First-principles data

LDA run on BiAl2Ni4Sb (Pm) finished: density = 8.909 g/cm^3, mean nearest-neighbour distance = 2.450 Å, average distance from Bi to its 15 nearest neighbors = 3.004 Å, average distance from Sb to its 15 nearest neighbors = 2.982 Å
PBE run on Ca3Zn6As3BiP2 (P31m) finished: density = 5.125 g/cm^3, mean nearest-neighbour distance = 2.601 Å, unit-cell edge length a = 7.296 Å, lattice parameter c = 7.086 Å, average distance from Bi to its 4 nearest neighbors = 2.783 Å, average distance from P to its 4 nearest neighbors = 2.473 Å